Computed values

We ran r2SCAN+D3(BJ)-ATM on triclinic AlGa$_{3}$S$_{6}$ in P1 (remark: doubtful: it includes the strain energy of another functional's geometry) and found that its Ga$_{2}$S$_{3}$–Al$_{2}$S$_{3}$ mixing energy (Cc endmembers as reference) is 1.925 meV per atom.